Calculated properties

r2SCAN predicts that SrIrO<sub>3</sub> (space group Imma) has a density of 8.873 g/cm³, a mean distance to the nearest neighbour of 2.092 Å, a lattice constant a of 5.508 Å, a lattice constant b of 7.874 Å, a lattice constant c of 5.659 Å and a mean distance from the Ir site to its 6 nearest neighbours of 2.015 Å. r2SCAN gives K<sub>2</sub>SnPbF<sub>6</sub> (space group Pm) a density of 4.255 g/cm³, a mean distance to the nearest neighbour of 2.239 Å, a lattice constant a of 4.409 Å, a lattice constant b of 5.883 Å, a β of the conventional cell of 90.25 ° and a mean distance from Sn to its 4 nearest neighbours of 2.138 Å. r2SCAN gives NbWTiC<sub>3</sub> (space group P3m1) a density of 7.494 g/cm³, a mean distance to the nearest neighbour of 2.021 Å, a lattice constant a of 3.348 Å, a lattice constant c of 8.230 Å and a mean distance from the Ti site to its 4 nearest neighbours of 2.052 Å. r2SCAN predicts that CsBaAs (space group P4/nmm) has a density of 4.168 g/cm³, a mean distance to the nearest neighbour of 3.379 Å, a lattice constant a of 5.732 Å, a lattice constant c of 8.371 Å and a mean distance from the Ba site to its 4 nearest neighbours of 3.288 Å. HSE06 gives Rb5NaO2Te (space group P4/mmm) a density of 3.144 g/cm³, a mean distance to the nearest neighbour of 2.734 Å, a lattice constant a of 5.566 Å, a lattice constant c of 10.40 Å and a mean distance from the Na site to its 2 nearest neighbours of 2.162 Å. r2SCAN+D3(BJ) predicts that ScVO<sub>2</sub>Cl<sub>2</sub> (space group Pmm2) has a density of 3.169 g/cm³, a mean distance to the nearest neighbour of 2.155 Å, a mean distance from Sc to its 4 nearest neighbours of 2.079 Å and a mean distance from V to its 4 nearest neighbours of 2.048 Å. r2SCAN predicts that Mg<sub>2</sub>CdZnS<sub>4</sub> (space group P3m1) has a density of 3.262 g/cm³, a mean distance to the nearest neighbour of 2.420 Å, a lattice constant a of 3.998 Å, a lattice constant c of 13.04 Å and a mean distance from the S site to its 4 nearest neighbours of 2.449 Å. r2SCAN gives Cs2Ac2Se3S (space group Pm) a density of 5.389 g/cm³, a mean distance to the nearest neighbour of 3.224 Å, a lattice constant a of 7.950 Å, a lattice constant b of 4.590 Å, a lattice constant c of 8.760 Å and a β of the conventional cell of 107.6 °.